Calculations on ZrTiTlC [P-3m1] with r2SCAN yield a density of 8.71 g/cc, an atomization energy per atom of 5.70 eV atom⁻¹ and a DOS at E_F of 0.286 per eV per atom.
Calculations on RhAl5 [I4/mcm] with r2SCAN yield a density of 4.00 g/cc, a ΔE vs. competing phases of 9 meV per atom, an atomization energy per atom of 4.36 eV atom⁻¹ and a DOS at E_F of 0.29 per eV per atom.
With r2SCAN, we obtain for PbTiF6 [R-3] a density of 5.91 g/cc, a ΔE vs. competing phases of -27 meV per atom and an atomization energy per atom of 4.88 eV atom⁻¹.
With r2SCAN+rVV10, we obtain for Tl4CdBr6 [Im-3m] a density of 5.85 g/cc, a ΔE vs. competing phases of 83 meV per atom and an atomization energy per atom of 2.69 eV atom⁻¹.
With LDA, we obtain for SrB2S4 [Cc] a density of 2.80 g/cc.
With r2SCAN+rVV10, we obtain for CsIO3 [R3m] a density of 5.18 g/cc, a ΔE vs. competing phases of -89 meV per atom and an atomization energy per atom of 3.25 eV atom⁻¹. As measured, CsIO3 (phase not stated) has a density of 4.85 g/cm³ (298 K).
Calculations on Cu2W2O6Se [Fd-3m] with r2SCAN yield a density of 7.92 g/cc and an atomization energy per atom of 5.54 eV atom⁻¹.
Calculations on chalcopyrite TlCuSe2 with r2SCAN yield a density of 6.88 g/cc, a ΔE vs. competing phases of -1 meV per atom, an atomization energy per atom of 3.06 eV atom⁻¹ and a DOS at E_F of 0.03 per eV per atom. Experiment gives TlCuSe2 (I-42d) a density of 7.11 g/cm³ (chalcopyrite, L.T.).